First-principles data

MgYScHfO6 (R3), -2.4% (0001) biaxial strain by PBEsol (remark: without LO-TO splitting) => highest zone-center phonon frequency 686 cm⁻¹
RbLiO2 (P6_3/mmc) by r2SCAN-L => computed band gap 1.75 eV
GaAl2P3 (Imm2), -2% [100] uniaxial strain by GFN1-xTB (tight binding) => volume 21.5 Å³ per atom
Ca2PbS3 (P-3m1) by HSE06 => computed smallest direct gap 2.819 eV, hole mass (harmonic mean over directions) 0.424 m_e
Ag2ZnTiTe4 (I-4) by SevenNet-l3i5 (machine-learned potential) => bulk modulus 39 GPa
Rb2LuGaBrCl5 (P1) by PBEsol => hole mass (harmonic mean over directions) 0.746 m_e, shear modulus (Hill average) 4.75 GPa, Young's modulus (Hill average) 13.17 GPa, highest zone-centre vibration of the computed cell 265.8 cm⁻¹, Poisson's ratio (Hill average) 0.385, longitudinal speed of sound in a polycrystal 2.662 km/s
Cs2Ag2SeTe (P4mm), on the lattice of Cs2Na2SeTe by HSE06 => computed band gap 1.62 eV
Heusler ScCu2In, +1% (001) biaxial strain by PBEsol => lowest optical phonon at the zone centre (negative if imaginary) 114.5 cm⁻¹
HfZrB4 (P6/mmm) by r2SCAN => density 8.600 g/cm³, mean distance to the nearest neighbour 2.056 Å, lattice constant a 3.150 Å, lattice constant c 7.032 Å, mean distance from the Zr site to its 12 nearest neighbours 2.551 Å
Rb2YScSe4 (P2/m) by LDA => volume 27.2 Å³ per atom
Ta2Mo2C3 (R3m) by r2SCAN => resistivity from phonons at 300 K (in the basal plane) 39.10 μΩ cm, resistivity from phonons at 300 K (along c) 132.7 μΩ cm, electron-phonon coupling constant λ 0.714, electrons' mean free path at 300 K 2.846 nm
Zr4AgAl3 (I4/mmm) by HSE06 => lowest optical phonon at the zone centre (negative if imaginary) 103.9 cm⁻¹